YCo2Si2 (I4/mmm) / MACE-MPA-0 (machine-learned potential) / formation energy -0.83 eV/atom